At the r²SCAN+rVV10 level, the (11-20) surface plane of trigonal Al4PAs3 (No. 156) (7.9-Å-thick slab) shows a valence band maximum below the vacuum level of 5.88 eV.
At the r²SCAN level, manganese on the iron site in tetragonal FeGa5 (No. 140) (1/8 substitution) shows a substitutional energy of -0.10 eV.